Computed values

We ran r2SCAN with HSE06's shift on melt-quenched amorphous In<sub>0.91</sub>Hf<sub>0.09</sub>O<sub>1.545</sub> (remark: a learned potential made the glass) and found that its refractive index n at λ = 633 nm is 2.135. When melt-quenched amorphous Zn<sub>0.55</sub>In<sub>0.24</sub>Ga<sub>0.21</sub>O<sub>1.225</sub> is calculated with r2SCAN with HSE06's shift (remark: a learned potential made the glass), the refractive index n at λ = 633 nm is 2.044. We ran r2SCAN with HSE06's shift on amorphous Si33H28N28C11 at 2.725 g/cm³ (remark: a learned potential made the glass; this method failed a lab check: refractive index) and found that its refractive index n at λ = 633 nm is 2.216. When amorphous Sn49In31Ga11Al9 oxide is calculated with r2SCAN with HSE06's shift (remark: a learned potential made the glass), the refractive index n at λ = 633 nm is 2.037. When melt-quenched amorphous H<sub>16</sub>N<sub>20</sub>O<sub>7</sub>Si<sub>57</sub> (2.303 g/cc) is calculated with r2SCAN with HSE06's shift (remark: a learned potential made the glass; this method failed a lab check: refractive index), the refractive index n at λ = 633 nm is 3.016. When melt-quenched amorphous Sn<sub>0.57</sub>Ga<sub>0.35</sub>In<sub>0.08</sub>O<sub>1.785</sub> is calculated with r2SCAN with HSE06's shift (remark: a learned potential made the glass), the refractive index n at λ = 633 nm is 2.024. When melt-quenched amorphous In<sub>0.64</sub>Zn<sub>0.31</sub>Ga<sub>0.05</sub>O<sub>1.345</sub> is calculated with r2SCAN with HSE06's shift (remark: a learned potential made the glass), the refractive index n at λ = 633 nm is 2.152. When melt-quenched amorphous B–C–N–H (46 at.% B, 15 at.% C, 10 at.% N and 29 at.% H, 1.851 g/cc) is calculated with r2SCAN with HSE06's shift (remark: a learned potential made the glass; this method failed a lab check: refractive index), the refractive index n at λ = 633 nm is 2.455. When amorphous In63Ga27Zn10 oxide is calculated with r2SCAN with HSE06's shift (remark: a learned potential made the glass), the refractive index n at λ = 633 nm is 2.084. When melt-quenched amorphous Zn<sub>0.53</sub>Sn<sub>0.47</sub>O<sub>1.47</sub> is calculated with r2SCAN with HSE06's shift (remark: a learned potential made the glass), the refractive index n at λ = 633 nm is 2.074. When melt-quenched amorphous In<sub>0.66</sub>Zn<sub>0.34</sub>O<sub>1.33</sub> is calculated with r2SCAN with HSE06's shift (remark: a learned potential made the glass), the refractive index n at λ = 633 nm is 2.151. We ran r2SCAN with HSE06's shift on melt-quenched amorphous Si<sub>0.89</sub>La<sub>0.11</sub>O<sub>x</sub>N<sub>y</sub> (N/(N+O) = 0.21) (remark: a learned potential made the glass) and found that its refractive index n at λ = 633 nm is 1.658. When melt-quenched amorphous In<sub>0.81</sub>Si<sub>0.19</sub>O<sub>1.595</sub> is calculated with r2SCAN with HSE06's shift (remark: a learned potential made the glass), the refractive index n at λ = 633 nm is 1.998. We ran r2SCAN with HSE06's shift on melt-quenched amorphous Ga<sub>0.73</sub>Zn<sub>0.27</sub>O<sub>1.365</sub> (remark: a learned potential made the glass) and found that its refractive index n at λ = 633 nm is 1.893. We ran r2SCAN with HSE06's shift on melt-quenched amorphous In<sub>0.54</sub>Mg<sub>0.3</sub>Sn<sub>0.16</sub>O<sub>1.43</sub> (remark: a learned potential made the glass) and found that its refractive index n at λ = 633 nm is 2.027. When amorphous Zn59Sn41 oxide is calculated with r2SCAN with HSE06's shift (remark: a learned potential made the glass), the refractive index n at λ = 633 nm is 2.075. We ran r2SCAN with HSE06's shift on melt-quenched amorphous Zn<sub>0.8</sub>Sn<sub>0.2</sub>O<sub>1.2</sub> (remark: a learned potential made the glass) and found that its refractive index n at λ = 633 nm is 2.076. We ran r2SCAN with HSE06's shift on melt-quenched amorphous Zn<sub>0.65</sub>In<sub>0.35</sub>O<sub>1.175</sub> (remark: a learned potential made the glass) and found that its refractive index n at λ = 633 nm is 2.170. We ran r2SCAN with HSE06's shift on melt-quenched amorphous Sn<sub>0.42</sub>Ga<sub>0.33</sub>Zn<sub>0.25</sub>O<sub>1.585</sub> (remark: a learned potential made the glass) and found that its refractive index n at λ = 633 nm is 2.018. We ran r2SCAN with HSE06's shift on melt-quenched amorphous In<sub>0.55</sub>Zn<sub>0.45</sub>O<sub>1.275</sub> (remark: a learned potential made the glass) and found that its refractive index n at λ = 633 nm is 2.162. We ran r2SCAN with HSE06's shift on melt-quenched amorphous In<sub>0.44</sub>Zn<sub>0.31</sub>Sn<sub>0.13</sub>Ga<sub>0.12</sub>O<sub>1.41</sub> (remark: a learned potential made the glass) and found that its refractive index n at λ = 633 nm is 2.103. When amorphous Zn47In40Sn13 oxide is calculated with r2SCAN with HSE06's shift (remark: a learned potential made the glass), the refractive index n at λ = 633 nm is 2.142. When melt-quenched amorphous Si<sub>0.7</sub>C<sub>0.17</sub>B<sub>0.13</sub> (2.314 g/cc) is calculated with r2SCAN with HSE06's shift (remark: a learned potential made the glass; this method failed a lab check: refractive index), the refractive index n at λ = 633 nm is 3.847. We ran r2SCAN with HSE06's shift on melt-quenched amorphous In<sub>0.79</sub>Si<sub>0.21</sub>O<sub>1.605</sub> (remark: a learned potential made the glass) and found that its refractive index n at λ = 633 nm is 1.983.